[r2SCAN meta-GGA] ordered Sn0.125Ge0.625Si0.25 [I-4]: length of lattice vector a = 5.722 Å, unit-cell edge length c = 11.41 Å, density = 4.783 g/cm^3, average distance from each atom to its closest neighbor = 2.439 Å